When hydroxylated m-ZrO2(001) (7.5 bridging OH/nm²) after adsorption of 0.9 HCl/nm² (1.07 nm² cell) is calculated with r2SCAN+rVV10, the ⟨q_Bader⟩ before modification, surface Zr sites taking up 1 added Cl is 2.65 e, the mean Bader charge of surface Zr bonded to 1 added Cl, after modification is 2.67 e, the mean Zr–O back-bond length before modification, for back bonds that stay intact, surface Zr bonded to 1 of the added Cl is 2.110 Å and the ⟨d(Zr–O)⟩ of the intact back bonds after modification for surface Zr bonded to 1 of the added Cl atoms is 2.168 Å. We ran PBE0-D3(BJ)//ωB97X-D3(BJ) on OAc⁻ formation from gaseous Y(OAc)3 by electron-induced ion-pair dissociation, leaving Y(OAc)2⁺ (remark: not checked against measurements) and found that its thermochemical reaction threshold ΔE(0 K) is 8.04 eV. We ran rev-vdW-DF2 on r2SCAN+rVV10 geometries on one CO2 molecule in borosilicate glass with four B to 15 Si (modelled as Si30B8O72) (remark: not checked against measurements; the glass is a bond-switching model) and found that its median activation energy of permeability for 5 model cells (peak of the lowest-barrier path across the glass, gas-phase reference) is 0.83 eV. When the reaction Mo(C6H6)(CO)3* → Mo(cyclo[CCHCHCHCHCH])(CO)3* + H* on Mo(110) precovered with 11.4 O per nm² (1.75 nm² cell) is calculated with harmonic transition-state theory on RPBE//rev-vdW-DF2 (remark: the layer has a lower arrangement that the search missed; the layer rearranges into a higher form than its reference, and a lower one may exist; any barrier to entering the layer is left out), the log10 γ (reaction probability per gas-phase collision with the surface, no blocking by the layer, 300 °C) is -34.5. We ran r2SCAN on F at the (11-22)[1-100] symmetric tilt grain boundary in hcp Ru (substituting for Ru, 4.23 solute atoms per nm²) and found that its shortest F-Ru contact is 2.09 Å, its q_Bader(F solute) is -0.69 e and its grain boundary expansion relative to the clean boundary, measured along the boundary normal is -0.06 Å. We ran HSE06 on r2SCAN+rVV10 geometries on Ca/Si co-substituted wurtzite GaN with cation-site fractions of 8.33% Ca and 8.33% Si ((0001) film at 0% biaxial strain, one quasi-random Ga40Ca4Si4N48 cell, lowest unconstrained path found for polarization reversal in 48 formula units) (remark: not checked against measurements) and found that its transition-state energy for polarization switching, relative to the initial polar state is 93.5 meV per formula unit. We ran rev-vdW-DF2 on the reaction Hf(CH3O)(MeCp)2(CH3)* + H* → Hf(CH3O)(MeCp)(CH3)* + MeCpH* on Si-terminated HfSi(210) (axes b < c < a) (MeCpH: 1-methylcyclopentadiene) (remark: this method missed its lab check; the path may rise further; only an estimate, as no saddle converged) and found that its transition-state energy relative to the separately adsorbed reactants is 1.65 eV. We ran LAK on r2SCAN geometries on an O atom (bonded to 1 In, 1 Ga and 1 Zn; 3.82 Å from the defect) at interstitial H (charge +1; as a hydroxyl; nearest metals In at 2.3 Å, In at 2.6 Å, In at 2.7 Å, In at 2.9 Å and In at 3.3 Å) in amorphous In-Ga-Zn oxide (In:Ga:Zn = 3:1:1) (remark: such values missed their lab check; a learned potential made the glass; includes a lasting rearrangement of the glass) and found that its ¹⁷O NMR quadrupolar coupling parameter C_Q is 5.22 MHz. We ran HSE06 on the Vac_O-Lu_Hf associate in m-HfO2 (on the O site with 3 Hf neighbours at a mean 2.08 Å, net spin 0 μB at charge +1 and 1 μB at charge 0, in a metastable form at charge 0) and found that its charge-state transition level (+1/0) referenced to the VBM is 3.97 eV and its charge-state transition level (+1/0) under the CBM is 1.75 eV. When GaAlAs2 (P-4m2) with Si on 12.5% of the Ga sites (1.4×10²¹ cm⁻³) (ordered alloy, periodic array of neutral dopants, at the undoped r2SCAN lattice, no spin-orbit coupling) is calculated with TASK on r2SCAN geometries (remark: not checked against measurements), the position of the Γ conduction-band minimum relative to E_c before doping is 0.159 eV, the change in Γ-valley energy upon doping, measured from the conduction band edge is -0.034 eV, the energy of the electron valley a fraction 0.94 from Γ toward M, referenced to the CBM, undoped host is 0.352 eV and the change on doping in the energy of the conduction valley at 0.94 of the way from Γ to M relative to the band edge is 0.023 eV. We ran PBEsol on r2SCAN geometries on Pt migration by the vacancy mechanism in Ti2AlC (P63/mmc) (on Al's site, paired with a vacancy of Al) (remark: not checked against measurements; activation energies built on it missed their lab check) and found that its barrier to migration parallel to the (001) plane is 0.92 eV and its highest saddle-point energy for solute jumps, relative to the most stable solute–vacancy pair is 0.29 eV. When Nb on Ti's site in TiSi2 (Cmcm) (rich limits set by the pure elements or spontaneous vacancies, ignoring other compounds) is calculated with PBEsol on r2SCAN geometries (remark: not checked against measurements), the heat of solution of bulk niobium at the Ti-rich limit is 0.43 eV and the heat of solution of bulk niobium at the Si-rich limit is -1.58 eV. We ran PBE0-D3(BJ)//ωB97X-D3(BJ) on the reactant complex of the gas-phase ligand exchange AlH(CH3)2 + Al(N(CH3)2)3 → AlH(N(CH3)2)(CH3) + Al(N(CH3)2)2(CH3) (singlet) (remark: not checked against measurements) and found that its enthalpy relative to the separated reactants at 298 K is -177.8 kJ/mol. When the Ca_Al-Ca_Al associate in wurtzite AlN (P6_3mc) (charge 0, spin 1, about C1 symmetry, nucleus: Al with 4 N at 1.86 to 1.90 Å, 3.81 Å from the atom with the most spin) is calculated with HSE06 (remark: the isotropic part lacks core polarization), the aluminum-27 A-tensor principal value closest to zero is -12.7 MHz, the ²⁷Al principal hyperfine constant A_ii (middle in magnitude) is -13.6 MHz and the aluminum-27 A-tensor principal value with the largest magnitude is -14.0 MHz. When the gas-phase electron-impact dissociative ionization e + Sb(NCO)3 → Sb(NCO)2⁺ + NCO + 2e is calculated with r2SCAN-D4//ωB97X-D3(BJ) (remark: not checked against measurements), the thermochemical reaction threshold ΔE(0 K) is 11.25 eV. When the ligand redistribution NbHF4(g) + SiH4(g) → NbH2F3(g) + SiH3F(g) is calculated with ωB97X-D3(BJ), the length of the newly formed Nb–H bond in the first product is 1.73 Å, the first-product Mayer bond order for the newly created Nb–H bond is 0.98, the Nb Hirshfeld charge (first product) is 0.95 e, the d(Si–F) of the new bond in the second product is 1.61 Å, the Mayer bond order of the second product's new silicon–fluorine bond is 1.06 and the Hirshfeld partial charge q(Si) in the second product is 0.43 e.